Computed values

1. single adatom of Ru on Cu(111) with one quarter of its top-layer sites taken by Ag: RPBE (remark: the same calculation in r2SCAN+rVV10 missed its lab check on metal adatoms; the added element's arrangement is assumed) adatom adsorption energy, E_ads = E(slab+atom) − E(slab) − E(atom) -2.958 eV